Computed values

1. Mg2Te3O8 [C2/c], (201) surface, ending in Te (out of MgTe) over O, O, O, O, Mg (out of MgTe), Te, MgTe, O, O, O, O, O, O, O, O, MgTe and Te: r²SCAN empty surface state depth below E$_{C}$ 0.15 eV, average surface stress (f$_{xx}$ + f$_{yy}$)/2 (positive in tension) -0.2 N/m
2. TlBaVO$_{4}$ [Pnma], (001) surface plane, Ba-terminated, with 2 O beneath: r²SCAN empty surface state depth below E$_{C}$ 0.13 eV, average surface stress (f$_{xx}$ + f$_{yy}$)/2 (positive in tension) -0.1 N/m